DFT results

We ran DFT-r2SCAN on Li7VAs4 [C2/c] and found that its energy separation ΔE to the next valence band is 0.03 eV.
We ran r²SCAN+rVV10 on Br2 Cs1 Se4 Tc3 [P21/c, monoclinic] and found that its energy separation ΔE to the next valence band is 0.00 eV.